Simulation summary

[r²SCAN] CaIn12Sn6 (R-3): energy above hull = 89 meV/atom
[r²SCAN+rVV10] BrI2Np (C2/m): energy above hull = 82 meV/atom
[r²SCAN+U] BiNa2Ni2O6 (C2/m): energy above hull = 39 meV/atom
[r²SCAN] Ag5Pd6Sn (P2/m): energy above hull = 19 meV/atom
[r²SCAN+rVV10] TlPuI4 (C2/m): energy above hull = 35 meV/atom
[r²SCAN+rVV10] C26H22Cl2IrN6 (P-1): energy above hull = 247 meV/atom, cohesive energy = 5.12 eV/atom, density = 1.89 g/cm³, formation energy with spin-orbit coupling = -0.016 eV/atom
[r²SCAN] GaMn3Ti2 (P63/mmc): energy above hull = 31 meV/atom
[r²SCAN] La6N4Te (Cmcm): energy above hull = 42 meV/atom, cohesive energy = 5.53 eV/atom, states at Fermi level = 0.25 per eV per atom, unenhanced Sommerfeld coefficient = 6.4 mJ/(mol K²), density = 6.87 g/cm³, formation energy with spin-orbit coupling = -1.435 eV/atom
[r²SCAN] Ga5In8Sn (I-4): energy above hull = 109 meV/atom
[r²SCAN] Na3Th2NpN6 (C2/m): energy above hull = 36 meV/atom
[r²SCAN] In6MgSn2 (P-3m1): energy above hull = 92 meV/atom
[r²SCAN+rVV10] PuH2I3 (P-1): energy above hull = 50 meV/atom